Simulation summary

Cu$_7$Ag (Fm$\bar{3}$m)
functional: r²SCAN
absorptive part of the interband relative permittivity at 0.5 eV: 7.3
absorptive part of the interband relative permittivity at 0.75 eV: 2.0
absorptive part of the interband relative permittivity at 1 eV: 0.77
absorptive part of the interband relative permittivity at 1.25 eV: 0.35
absorptive part of the interband relative permittivity at 1.5 eV: 0.24
absorptive part of the interband relative permittivity at 2 eV: 6.9